DFT results

H interstitial in 1:3:2 (In:Ga:Zn) amorphous In-Ga-Zn oxide, avg. over sites; HSE06 (relaxed in HSE06) + transition-state theory with r²SCAN prefactors (remark: a learned potential made the glass; not checked against measurements); order of magnitude (log10) of the per-second rate at which the proton moves to another O by its lowest-barrier hop at 100 °C, charge state +1: 4.2; order of magnitude (log10) of the per-second rate at which the proton moves to another O by its lowest-barrier hop at 250 °C, charge state +1: 6.6